Calculated properties

Task: estimate the DFT-PBEsol result for WOs3P6Sb2 [Cm].
Answer: energy of formation -0.04 eV per atom

Task: estimate the PET-OMat-S (machine-learned potential) result for Ba2IrRuIn4 [Amm2].
Answer: energy of formation -0.25 eV per atom

Task: estimate the vdW-DF3-opt2 result for Au8Zn2Ga [C2/m] (remark: doubtful: it includes the strain energy of another functional's geometry).
Answer: energy of formation -0.12 eV per atom

Task: estimate the MACE-MPA-0 (machine-learned potential) result for Cd3ZnS2Te2 [R3m].
Answer: energy of formation -0.55 eV per atom